Calculated properties

BaCuSn (P-6m2), Ag substituting for Cu, 1 in 8 by MACE-MPA-0 (machine-learned potential) -> substitution energy -0.22 eV
Ir$_{5}$ZnAl$_{4}$ (P4/mmm), silicon-for-aluminum substitution (SiAl) (8-fold site), substituted fraction x = 1/16 by PBEsol -> substitution energy 1.04 eV
In4GaN5 (R3m), Sb substituting for N (site 5 of 5), 1 in 15 by r²SCAN+D3(BJ)-ATM -> substitution energy 3.88 eV
L12 VPd$_{3}$, yttrium-for-palladium substitution ($\mathrm{Y_{Pd}}$), substituted fraction x = 1/24 by PBEsol -> substitution energy 0.33 eV